Mg3Sn2O7 [Cmc21] was studied in r2SCAN meta-GGA, where its enthalpy of formation equals -2.4 eV atom⁻¹.
Experiment gives CuSe2 (phase not stated) a formation enthalpy of -41.2 kJ/mol (298 K). Within r2SCAN meta-GGA, krutaite (copper diselenide) is found to have an enthalpy of formation of -0.1 eV atom⁻¹.
MgBe₂P₂ [P3̄m1, no. 164] was studied in r2SCAN+rVV10, where its enthalpy of formation equals -0.6 eV atom⁻¹.
ZrTaSb [I4/mmm, no. 139] was studied in DFT (PBEsol), where its enthalpy of formation equals -0.5 eV atom⁻¹.
Within r2SCAN meta-GGA, wurtz-stannite Cu₂MgSiSe₄ is found to have an enthalpy of formation of -0.6 eV atom⁻¹.
Cs₂Li₂As [R3̄m, no. 166] was studied in r2SCAN+rVV10, where its enthalpy of formation equals -0.5 eV atom⁻¹.
AgHg₂GaSe₄ [I4̄2m, no. 121] was studied in HSE06 hybrid DFT, where its enthalpy of formation equals -0.4 eV atom⁻¹.
Within r2SCAN+rVV10, TiRh2Cu [P4/mmm] is found to have an enthalpy of formation of -0.6 eV atom⁻¹.
Within HSE06 hybrid DFT, Ca3In2O6 [I4/mmm] is found to have an enthalpy of formation of -2.2 eV atom⁻¹.
GeSi₂O₆ [C2, no. 5] was studied in r2SCAN meta-GGA, where its enthalpy of formation equals -2.6 eV atom⁻¹.
Within HSE06 hybrid DFT, Pr₅Ge₃O₁₃ [P6₃/m, no. 176] is found to have an enthalpy of formation of -2.7 eV atom⁻¹.
petedunnite (CaZnSi₂O₆) was studied in HSEsol, where its enthalpy of formation equals -2.8 eV atom⁻¹.
Ta₃Te₂ [P3̄m1, no. 164] was studied in r2SCAN+D4, where its enthalpy of formation equals 0.0 eV atom⁻¹.
When Bi2Te3 (hexagonal, R-3m) is measured, the formation enthalpy is -78.7 kJ/mol (298 K). rhombohedral bismuth telluride [R3̄m, no. 166] (spin-restricted) was studied in r2SCAN+D4, where its enthalpy of formation equals -0.3 eV atom⁻¹.
Hf₂Fe₇ [C2/m, no. 12] was studied in r2SCAN meta-GGA, where its enthalpy of formation equals -0.1 eV atom⁻¹.
Within r2SCAN meta-GGA, thortveitite (scandium disilicate) [C2/m, no. 12] is found to have an enthalpy of formation of -3.4 eV atom⁻¹.
Within r2SCAN meta-GGA, GaTi6N4 [Cmcm] is found to have an enthalpy of formation of -1.6 eV atom⁻¹.
Mn₂CoGa [Imm2, no. 44] was studied in r2SCAN meta-GGA, where its enthalpy of formation equals -0.2 eV atom⁻¹.
Nb₃Rh₇ [C2/m, no. 12] was studied in r2SCAN meta-GGA, where its enthalpy of formation equals -0.5 eV atom⁻¹.
Within r2SCAN+D4, Sb2Se2S [Pnma] is found to have an enthalpy of formation of -0.3 eV atom⁻¹.
Within r2SCAN+rVV10, K3Bi2 [C2/c] is found to have an enthalpy of formation of -0.5 eV atom⁻¹.
Within r2SCAN meta-GGA, KNa₂NiO₂ [I4/mmm, no. 139] is found to have an enthalpy of formation of -1.2 eV atom⁻¹.
AuSeO₃ [P1̄, no. 2] was studied in r2SCAN+D4, where its enthalpy of formation equals -0.5 eV atom⁻¹.
Cd2MnTeO6 [P21/c] was studied in HSE06 hybrid DFT, where its enthalpy of formation equals -1.3 eV atom⁻¹.